Calculated properties

1. rock salt rubidium bromide, start: r²SCAN: GW (G0W0 from r²SCAN) calculated bandgap 7.41 eV; vs expt.: band gap = 7.4 eV (rocksalt)
2. BaAg2SnS4 (space group I222): HSE06 calculated bandgap 1.40 eV; vs expt.: band gap = 1.88 eV (orthorhombic, single crystal)
3. Na2Ta5S12 (space group P31m): r²SCAN calculated bandgap 0.00 eV
4. Ba2AsI2 (space group C2/m): r²SCAN+rVV10 calculated bandgap 0.80 eV